Calculations on Cu2Ag3Au8 (P2/m) with r2SCAN yield a real part of the dielectric function at 633 nm of -12 and an Im(ε) at 633 nm of 5.7.
With r2SCAN, we obtain for hexagonal In3Cu2RhLa3 (P-62m) a real part of the dielectric function at 633 nm of 0.23 and an Im(ε) at 633 nm of 22.
With r2SCAN, we obtain for B2 LuAu (Pm-3m) a real part of the dielectric function at 633 nm of -5.7 and an Im(ε) at 633 nm of 4.4.
With r2SCAN, we obtain for cubic InPtPdCa (F-43m) a real part of the dielectric function at 633 nm of -10 and an Im(ε) at 633 nm of 7.8.
With r2SCAN, we obtain for orthorhombic Co4TaSc3 (Pmmm) a real part of the dielectric function at 633 nm of 12 and an Im(ε) at 633 nm of 16.
Calculations on hexagonal NiWP (P-62m) with r2SCAN yield a real part of the dielectric function at 633 nm of 4.3 and an Im(ε) at 633 nm of 17.
Calculations on monoclinic Sn8CaSr2 (C2/m) with r2SCAN yield a real part of the dielectric function at 633 nm of -1.7 and an Im(ε) at 633 nm of 24.
With r2SCAN, we obtain for orthorhombic Y3Si5 (Fdd2) a real part of the dielectric function at 633 nm of 6.4 and an Im(ε) at 633 nm of 23.
With r2SCAN+rVV10, we obtain for rhombohedral Ga3Y8Te4S (R-3m) a real part of the dielectric function at 633 nm of 3.2 and an Im(ε) at 633 nm of 8.6.
Calculations on Ni7AlSi2 (I4/mmm) with r2SCAN yield a real part of the dielectric function at 633 nm of -9.7 and an Im(ε) at 633 nm of 18.
Calculations on tetragonal Co9V2Nb (P4/mmm) with r2SCAN yield a real part of the dielectric function at 633 nm of 0.49 and an Im(ε) at 633 nm of 50.
Calculations on orthorhombic IrYB4 (Pbam) with r2SCAN yield a real part of the dielectric function at 633 nm of 8.1 and an Im(ε) at 633 nm of 9.5.